DFT results

Calculations on OSeZn₂ (I-42d, #122) with PBEsol yield a CBM effective mass of 0.09 m₀.